Relaxed structures from a DFT study of the reaction O-SiH2(SiH3)* + NH3 → O-SiH2(NH2)* + SiH4 (co-reactant's ligand exchange; following O-H* + Si3H8 → O-SiH2(SiH3)* + SiH4; the grafted Si is bonded to one O of the surface) on α-cristobalite SiO2(101) with 4.9 single silanols per nm²

They can include metastable forms, forms that only their symmetry keeps from distorting, and reference structures, such as a clean host or a free molecule. Many lattices were held, and may come from another functional. Learned potentials proposed many of the starting structures, and made any amorphous part.

A slab (19 H, 1 N, 64 O and 33 Si atoms), relaxed in r2SCAN+rVV10 with the first 40 atoms held:
117
Lattice="12.8567 0 0 -2.0524 12.6918 0 0 0 27.5" pbc="T T F"
H 7.08 2.814 6
H 3.353 5.987 6
H -0.375 9.16 6
H 8.755 12.333 6
H 1.73 0.184 6.474
H 10.859 3.357 6.474
H 7.132 6.53 6.474
H 3.405 9.703 6.474
O 5.86 1.102 7.332
O 2.133 4.275 7.332
O 11.262 7.448 7.332
O 7.535 10.621 7.332
Si 6.589 2.542 7.355
Si 2.862 5.715 7.355
Si -0.866 8.888 7.355
Si 8.264 12.061 7.355
Si 2.254 0.294 7.843
O 9.266 0.518 7.774
Si 11.383 3.467 7.843
O 5.539 3.691 7.774
Si 7.656 6.64 7.843
O 1.812 6.864 7.774
Si 3.929 9.813 7.843
O 10.942 10.037 7.774
O 0 2.816 7.898
O 9.129 5.989 7.898
O 5.402 9.162 7.898
O 1.675 12.335 7.898
Si 5.232 0.017 8.345
O 2.383 1.84 8.29
Si 1.505 3.19 8.345
O 11.512 5.013 8.29
Si 10.634 6.363 8.345
O 7.785 8.186 8.29
Si 6.907 9.536 8.345
O 4.058 11.358 8.29
O 7.806 2.577 8.414
O 4.078 5.75 8.414
O 0.351 8.923 8.414
O 9.48 12.096 8.414
Si 9.108 1.722 8.85
Si 1.644 8.063 8.85
Si 10.781 11.239 8.85
O 10.41 2.677 8.864
Si 5.377 4.893 8.858
O 6.681 5.848 8.865
O 2.955 9.012 8.869
O -0.772 12.193 8.866
O 5.275 0.638 9.836
O 1.545 3.84 9.818
O 10.672 7.016 9.817
O 6.914 10.123 9.855
O 1.365 7.486 10.33
O 10.582 10.67 10.348
O 8.937 1.156 10.353
O 5.189 4.323 10.36
O 0.117 2.137 11.206
O 9.198 5.352 11.204
O 1.81 11.62 11.238
Si 4.621 0.359 11.281
Si 0.883 3.563 11.256
Si 10.005 6.756 11.254
Si 6.293 9.904 11.33
O 5.495 8.504 11.395
O 3.581 1.548 11.621
O -0.158 4.745 11.604
O 8.995 7.966 11.603
O 5.307 11.144 11.66
Si 1.92 7.627 11.843
Si 9.434 1.394 11.876
Si 5.662 4.516 11.901
O 3.382 6.96 11.906
Si -1.756 10.87 11.869
O 10.898 0.765 12.13
O 7.149 3.918 12.12
O -0.289 10.233 12.062
O 9.552 2.96 12.25
O 5.752 6.067 12.331
O 2.073 9.183 12.266
O -1.629 12.431 12.264
O 5.768 0.376 12.426
Si 12.452 1.121 12.363
O 2.047 3.572 12.38
Si 8.688 4.322 12.354
O 11.163 6.749 12.382
Si 4.85 7.414 12.422
O 7.478 9.937 12.442
Si 1.258 10.571 12.35
Si 3.356 2.694 12.746
Si -0.385 5.871 12.748
O 8.375 0.638 12.832
O 4.637 3.674 12.834
O 0.898 6.851 12.834
Si 8.817 9.08 12.764
O 10.064 10.1 12.839
Si 5.088 12.29 12.781
O -0.172 1.828 13.815
O 8.903 5.036 13.808
O 1.441 11.253 13.825
O 4.699 7.966 13.914
H 0.738 1.793 14.148
H 9.811 5.013 14.147
O 2.985 1.985 14.168
O -0.753 5.147 14.161
H 8.623 7.391 14.217
O 8.639 8.357 14.212
O 4.915 11.619 14.243
H 3.351 1.105 14.322
H -0.419 4.251 14.294
H 2.263 11.04 14.281
H 5.297 8.583 14.405
H 7.143 9.252 15.262
Si 5.853 11.248 15.543
H 7.08 12.068 15.467
N 6.223 9.564 15.569
H 5.966 9.063 16.41
H 5.043 11.536 16.744

A slab (19 H, 1 N, 64 O and 33 Si atoms), relaxed in r2SCAN+rVV10 with the first 40 atoms held:
117
Lattice="12.8567 0 0 -2.0524 12.6918 0 0 0 27.5" pbc="T T F"
H 7.08 2.814 6
H 3.353 5.987 6
H -0.375 9.16 6
H 8.755 12.333 6
H 1.73 0.184 6.474
H 10.859 3.357 6.474
H 7.132 6.53 6.474
H 3.405 9.703 6.474
O 5.86 1.102 7.332
O 2.133 4.275 7.332
O 11.262 7.448 7.332
O 7.535 10.621 7.332
Si 6.589 2.542 7.355
Si 2.862 5.715 7.355
Si -0.866 8.888 7.355
Si 8.264 12.061 7.355
Si 2.254 0.294 7.843
O 9.266 0.518 7.774
Si 11.383 3.467 7.843
O 5.539 3.691 7.774
Si 7.656 6.64 7.843
O 1.812 6.864 7.774
Si 3.929 9.813 7.843
O 10.942 10.037 7.774
O 0 2.816 7.898
O 9.129 5.989 7.898
O 5.402 9.162 7.898
O 1.675 12.335 7.898
Si 5.232 0.017 8.345
O 2.383 1.84 8.29
Si 1.505 3.19 8.345
O 11.512 5.013 8.29
Si 10.634 6.363 8.345
O 7.785 8.186 8.29
Si 6.907 9.536 8.345
O 4.058 11.358 8.29
O 7.806 2.577 8.414
O 4.078 5.75 8.414
O 0.351 8.923 8.414
O 9.48 12.096 8.414
Si 10.778 11.239 8.847
Si 9.109 1.722 8.85
O 10.41 2.678 8.864
Si 5.377 4.893 8.858
O 6.681 5.848 8.865
Si 1.644 8.064 8.851
O 2.954 9.013 8.87
O -0.772 12.19 8.868
O 5.275 0.625 9.841
O 1.55 3.84 9.819
O 10.679 7.018 9.816
O 6.917 10.121 9.855
O 1.371 7.494 10.336
O 10.548 10.668 10.338
O 8.946 1.156 10.353
O 5.192 4.322 10.36
O 0.152 2.114 11.205
O 9.209 5.344 11.193
Si 4.643 0.363 11.3
Si 0.898 3.551 11.259
Si 10.012 6.748 11.251
Si 6.303 9.909 11.334
O 1.814 11.633 11.283
O 5.497 8.514 11.405
O 3.607 1.558 11.633
O -0.157 4.72 11.611
O 8.998 7.953 11.603
O 5.325 11.153 11.666
Si 11.1 10.846 11.847
Si 9.454 1.393 11.873
Si 5.675 4.522 11.897
O 3.389 6.967 11.913
Si 1.922 7.622 11.852
O -0.293 10.183 11.972
O 10.919 0.762 12.119
O 7.159 3.917 12.112
O 9.571 2.96 12.247
Si 8.7 4.317 12.346
O 5.767 6.074 12.32
O 2.054 9.172 12.309
Si 1.232 10.56 12.345
O -1.613 12.401 12.259
O 5.797 0.387 12.434
Si 12.476 1.098 12.358
O 2.061 3.573 12.384
O 11.171 6.736 12.379
Si 4.859 7.417 12.427
O 7.494 9.933 12.44
Si -0.382 5.853 12.747
O 8.401 0.643 12.836
Si 3.375 2.705 12.754
O 4.651 3.691 12.842
O 0.904 6.829 12.835
Si 8.825 9.067 12.763
O 10.083 10.077 12.839
Si 5.113 12.293 12.795
O -0.145 1.798 13.813
O 8.911 5.037 13.798
O 1.366 11.276 13.807
O 4.715 7.95 13.927
H 0.768 1.771 14.139
H 9.818 5.013 14.14
O 3.007 2.001 14.18
O -0.752 5.138 14.165
H 8.616 7.376 14.209
O 8.652 8.342 14.211
H -0.416 4.244 14.303
O 4.975 11.626 14.255
H 3.422 1.148 14.358
H 5.307 8.576 14.416
H 1.527 10.702 14.559
H 7.163 9.237 15.26
H 7.111 12.051 15.534
N 6.245 9.547 15.572
Si 5.878 11.234 15.564
H 5.994 9.043 16.414
H 5.052 11.502 16.759

A slab (19 H, 1 N, 64 O and 33 Si atoms), relaxed in r2SCAN+rVV10 with the first 40 atoms held:
117
Lattice="12.8567 0 0 -2.0524 12.6918 0 0 0 27.5" pbc="T T F"
H 7.08 2.814 6
H 3.353 5.987 6
H -0.375 9.16 6
H 8.755 12.333 6
H 1.73 0.184 6.474
H 10.859 3.357 6.474
H 7.132 6.53 6.474
H 3.405 9.703 6.474
O 5.86 1.102 7.332
O 2.133 4.275 7.332
O 11.262 7.448 7.332
O 7.535 10.621 7.332
Si 6.589 2.542 7.355
Si 2.862 5.715 7.355
Si -0.866 8.888 7.355
Si 8.264 12.061 7.355
Si 2.254 0.294 7.843
O 9.266 0.518 7.774
Si 11.383 3.467 7.843
O 5.539 3.691 7.774
Si 7.656 6.64 7.843
O 1.812 6.864 7.774
Si 3.929 9.813 7.843
O 10.942 10.037 7.774
O 0 2.816 7.898
O 9.129 5.989 7.898
O 5.402 9.162 7.898
O 1.675 12.335 7.898
Si 5.232 0.017 8.345
O 2.383 1.84 8.29
Si 1.505 3.19 8.345
O 11.512 5.013 8.29
Si 10.634 6.363 8.345
O 7.785 8.186 8.29
Si 6.907 9.536 8.345
O 4.058 11.358 8.29
O 7.806 2.577 8.414
O 4.078 5.75 8.414
O 0.351 8.923 8.414
O 9.48 12.096 8.414
Si 9.109 1.723 8.85
Si 10.779 11.239 8.847
O 10.41 2.678 8.865
Si 5.378 4.893 8.858
O 6.681 5.848 8.865
Si 1.644 8.064 8.851
O 2.955 9.014 8.871
O -0.772 12.19 8.868
O 5.275 0.625 9.842
O 1.549 3.84 9.819
O 10.679 7.019 9.815
O 6.917 10.122 9.855
O 1.37 7.492 10.334
O 10.551 10.667 10.339
O 8.947 1.156 10.353
O 5.194 4.322 10.361
O 0.148 2.117 11.208
O 9.205 5.348 11.192
Si 10.01 6.751 11.25
Si 4.639 0.365 11.3
Si 0.896 3.553 11.259
Si 6.3 9.911 11.333
O 1.807 11.637 11.283
O 5.491 8.518 11.402
O 3.607 1.564 11.632
O -0.159 4.724 11.611
O 8.997 7.957 11.601
O 5.325 11.157 11.664
Si 1.921 7.623 11.85
Si 11.099 10.847 11.85
Si 9.453 1.396 11.873
Si 5.675 4.524 11.899
O 3.387 6.965 11.912
O -0.294 10.187 11.983
O 10.917 0.763 12.124
O 7.159 3.921 12.119
O 9.571 2.964 12.243
Si 8.7 4.32 12.347
O 5.766 6.078 12.318
O 2.057 9.174 12.302
Si 1.234 10.56 12.348
O -1.616 12.404 12.258
O 5.793 0.388 12.435
Si 12.474 1.1 12.36
O 2.058 3.576 12.384
O 11.168 6.74 12.378
Si 4.857 7.419 12.424
O 7.489 9.932 12.442
Si -0.384 5.857 12.747
O 8.396 0.65 12.835
Si 3.374 2.709 12.754
O 4.65 3.695 12.843
O 0.902 6.833 12.834
Si 8.822 9.069 12.763
O 10.078 10.08 12.839
Si 5.111 12.298 12.793
O -0.146 1.798 13.816
O 8.918 5.039 13.799
O 1.378 11.267 13.813
O 4.712 7.953 13.923
H 0.769 1.775 14.139
H 9.827 5.015 14.136
O 3.004 2.004 14.18
O -0.758 5.145 14.165
H 8.624 7.374 14.208
O 8.648 8.341 14.21
H -0.418 4.253 14.309
O 4.976 11.63 14.254
H 3.422 1.155 14.363
H 5.305 8.579 14.412
H 1.614 10.695 14.547
H 7.154 9.225 15.265
H 7.139 12.032 15.498
N 6.237 9.546 15.571
Si 5.894 11.237 15.553
H 5.974 9.047 16.412
H 5.089 11.53 16.757

A slab (19 H, 1 N, 64 O and 33 Si atoms), relaxed in r2SCAN+rVV10 with the first 40 atoms held:
117
Lattice="12.8567 0 0 -2.0524 12.6918 0 0 0 27.5" pbc="T T F"
H 7.08 2.814 6
H 3.353 5.987 6
H -0.375 9.16 6
H 8.755 12.333 6
H 1.73 0.184 6.474
H 10.859 3.357 6.474
H 7.132 6.53 6.474
H 3.405 9.703 6.474
O 5.86 1.102 7.332
O 2.133 4.275 7.332
O 11.262 7.448 7.332
O 7.535 10.621 7.332
Si 6.589 2.542 7.355
Si 2.862 5.715 7.355
Si -0.866 8.888 7.355
Si 8.264 12.061 7.355
Si 2.254 0.294 7.843
O 9.266 0.518 7.774
Si 11.383 3.467 7.843
O 5.539 3.691 7.774
Si 7.656 6.64 7.843
O 1.812 6.864 7.774
Si 3.929 9.813 7.843
O 10.942 10.037 7.774
O 0 2.816 7.898
O 9.129 5.989 7.898
O 5.402 9.162 7.898
O 1.675 12.335 7.898
Si 5.232 0.017 8.345
O 2.383 1.84 8.29
Si 1.505 3.19 8.345
O 11.512 5.013 8.29
Si 10.634 6.363 8.345
O 7.785 8.186 8.29
Si 6.907 9.536 8.345
O 4.058 11.358 8.29
O 7.806 2.577 8.414
O 4.078 5.75 8.414
O 0.351 8.923 8.414
O 9.48 12.096 8.414
Si 9.106 1.721 8.849
Si 5.376 4.891 8.848
O 10.408 2.677 8.866
O 6.682 5.844 8.868
Si 1.652 8.065 8.854
O 2.955 9.021 8.868
Si 10.777 11.239 8.852
O -0.773 12.19 8.868
O 5.247 0.64 9.836
O 1.552 3.832 9.82
O 10.676 6.992 9.831
O 6.925 10.171 9.828
O 8.916 1.156 10.348
O 5.169 4.295 10.335
O 10.546 10.673 10.347
O 1.462 7.486 10.351
Si 4.63 0.4 11.31
O 0.129 2.154 11.255
Si 0.913 3.572 11.271
O 9.26 5.333 11.288
Si 10.042 6.752 11.288
O 5.544 8.503 11.302
Si 6.303 9.933 11.297
O 1.781 11.681 11.302
O -0.117 4.772 11.605
O 9.021 7.948 11.634
O 3.613 1.607 11.662
O 5.29 11.135 11.654
Si 5.699 4.495 11.849
Si 9.445 1.34 11.866
Si 1.986 7.665 11.876
Si 11.094 10.844 11.861
O 10.917 0.711 12.045
O 7.169 3.836 12.025
O -0.297 10.184 11.977
O 3.46 7.041 12.058
O 5.855 6.055 12.221
O 9.571 2.904 12.283
Si 8.691 4.256 12.343
O 2.079 9.223 12.292
O -1.622 12.401 12.28
O 5.816 0.418 12.406
Si 12.457 1.088 12.361
O 2.076 3.596 12.389
O 11.207 6.753 12.412
Si 4.996 7.421 12.382
O 7.496 9.964 12.389
Si 1.221 10.59 12.358
O 8.412 0.584 12.84
Si 3.401 2.753 12.792
O 4.684 3.736 12.85
Si -0.321 5.889 12.759
O 0.96 6.866 12.844
Si 8.795 9.087 12.767
Si 5.09 12.268 12.798
O 10.082 10.061 12.853
O 8.856 4.972 13.815
O 1.341 11.277 13.826
O -0.135 1.696 13.851
O 5.115 7.997 13.89
H -0.354 2.621 14.016
O -0.553 5.123 14.181
H 5.99 8.262 14.199
O 8.454 8.376 14.193
O 4.934 11.58 14.234
O 3.201 2.119 14.272
H 8.782 7.478 14.31
H 2.316 1.776 14.45
H 8.383 4.553 14.54
H 11.412 5.204 14.534
H 1.523 10.71 14.582
H 4.451 0.563 15.241
H 3.257 10.354 15.602
Si 4.083 11.587 15.641
N 5.163 0.258 15.893
H 5.493 1.029 16.45
H 5.054 11.522 16.752
